| compound | space group | case | method | density of states within about 0.4 eV of the Fermi level [states/eV per atom] |
|---|---|---|---|---|
| PdAsSe | P213 | on the lattice of NiAsSe | LDA | 0.400 |